Calculated properties

CoIn3 (P42/mnm, no. 136), under biaxial strain of +1.6% in the (100) plane, other dimensions fixed / DFT-PBEsol / electronic density of states near the Fermi level (within about 0.4 eV): 0.466 states/eV per atom / strain energy: 5.984 meV atom⁻¹ / average in-plane normal stress (+ tensile, − compressive): 2.880 GPa
CoRh6Au (P4/mmm, no. 123) / DFT-PBEsol (remark: not the ground state) / electronic density of states near the Fermi level (within about 0.4 eV): 1.492 states/eV per atom / polycrystalline shear modulus in the Voigt-Reuss-Hill approximation: 122.5 GPa / Hill-averaged Young's modulus: 317.9 GPa / Γ-point frequency of the computational cell's topmost phonon branch: 237.7 cm⁻¹ / maximum local spin moment: 1.792 μB / ν (Hill average): 0.297
NbSTe (Cm, no. 8), under 1.5 GPa / hybrid DFT (HSE06) (remark: doubtful: the average over energy may be far from the value at the Fermi level itself, and can even change the other way) / electronic density of states near the Fermi level (within about 0.4 eV): 0.454 states/eV per atom
Co2Pt3Pd2 (C2/m), spins alternating (010) planes / WC / electronic density of states near the Fermi level (within about 0.4 eV): 1.582 states/eV per atom / maximum local spin moment: 1.833 μB
CoSnF6 (I4/m, no. 87), ferromagnetic order / vdW-DF-cx (remark: doubtful: the run may have ended in a false, metastable or unconverged electronic or spin state) / electronic density of states near the Fermi level (within about 0.4 eV): 0.526 states/eV per atom / DOS spin polarization near EF: -100 %
VO2 (Pbcn) / PBEsol+SOC / electronic density of states near the Fermi level (within about 0.4 eV): 0.482 states/eV per atom / maximum local spin moment: 1.077 μB / maximum magnitude of the site-projected orbital moment: 0.031 μB
CrHfCN (P21/c, no. 14) / hybrid DFT (HSE06) / electronic density of states near the Fermi level (within about 0.4 eV): 0.104 states/eV per atom / DOS spin polarization near EF: 42.87 % / maximum local spin moment: 2.620 μB
Pt2Ti2MoWS12 (C2, no. 5) / rev-vdW-DF2 / electronic density of states near the Fermi level (within about 0.4 eV): 0.498 states/eV per atom / DOS spin polarization near EF: -0.83 % / maximum local spin moment: 0.811 μB
Y2Co6Al3B (P-6m2), -2% uniaxial strain along [0001] / hybrid DFT (HSE06) / electronic density of states near the Fermi level (within about 0.4 eV): 0.298 states/eV per atom / maximum local spin moment: 1.772 μB
Pt3AgAu (Cm, no. 8), ordered R3m structure / DFT (r2SCAN) / electronic density of states near the Fermi level (within about 0.4 eV): 0.836 states/eV per atom / energy difference ΔE with respect to the Cm ordered configuration: 13.63 meV atom⁻¹
CaYCo (Cmcm, no. 63), ferromagnetic (001) planes stacked antiferromagnetically / DFT-PBEsol / electronic density of states near the Fermi level (within about 0.4 eV): 1.247 states/eV per atom / maximum local spin moment: 0.000 μB / E − E(FM start): -0.79 meV per Co atom
Co2Pt2Ni3Al7 (P4/mmm, no. 123), +1% (001) biaxial strain / hybrid DFT (HSE06) / electronic density of states near the Fermi level (within about 0.4 eV): 0.288 states/eV per atom / strain energy: 1.115 meV atom⁻¹ / average in-plane normal stress (+ tensile, − compressive): 1.504 GPa
NbMoS4 (P-3m1, no. 164) / r2SCAN-L / electronic density of states near the Fermi level (within about 0.4 eV): 0.371 states/eV per atom
TaW2 (P63/mmc, no. 194) / DFT-PBEsol / electronic density of states near the Fermi level (within about 0.4 eV): 0.841 states/eV per atom
SrLa2Pd9 (R-3m, no. 166) / DFT-PBEsol / electronic density of states near the Fermi level (within about 0.4 eV): 0.587 states/eV per atom
Y5Zr3N8 (R-3m, no. 166) / DFT (r2SCAN) / electronic density of states near the Fermi level (within about 0.4 eV): 0.210 states/eV per atom
CrPt5P (P4/mmm, no. 123), ferromagnetic (110) planes stacked antiferromagnetically / r2SCAN-L / electronic density of states near the Fermi level (within about 0.4 eV): 0.706 states/eV per atom / maximum local spin moment: 3.207 μB
V3Mn2ReCo3Pt3 (P-1, no. 2), +1.5% (100) biaxial strain / optPBE-vdW (remark: doubtful) / electronic density of states near the Fermi level (within about 0.4 eV): 0.867 states/eV per atom / DOS spin polarization near EF: -3.62 % / maximum local spin moment: 2.275 μB
Ba6Re2N6O (R-3), -0.8% biaxial strain in the (0001) plane / DFT-PBEsol (remark: doubtful) / electronic density of states near the Fermi level (within about 0.4 eV): 0.493 states/eV per atom
VMoB3 (Amm2, no. 38), Amm2-ordered, unlike-pair fraction 39% / DFT (r2SCAN) / electronic density of states near the Fermi level (within about 0.4 eV): 0.371 states/eV per atom / energy difference ΔE with respect to the C2/m ordered configuration: 21.89 meV atom⁻¹
MnFeSn (Pnma, no. 62), under biaxial strain of -3.6% in the (001) plane, other dimensions fixed / DFT (r2SCAN) / electronic density of states near the Fermi level (within about 0.4 eV): 0.551 states/eV per atom / DOS spin polarization near EF: -28.00 % / maximum local spin moment: 3.081 μB
Ru3Pd3Al5Ge (Cmm2, no. 35) / LAK / electronic density of states near the Fermi level (within about 0.4 eV): 0.206 states/eV per atom
ordered HfSe1.8Te0.2 (P3m1, no. 156), -2% (0001) biaxial strain / rev-vdW-DF2 / electronic density of states near the Fermi level (within about 0.4 eV): 0.173 states/eV per atom / strain energy: 8.209 meV atom⁻¹ / average in-plane normal stress (+ tensile, − compressive): -2.716 GPa
Zr5Se8Te2 (P3m1), -2% biaxial strain in the (0001) plane / hybrid DFT (HSE06) / electronic density of states near the Fermi level (within about 0.4 eV): 0.157 states/eV per atom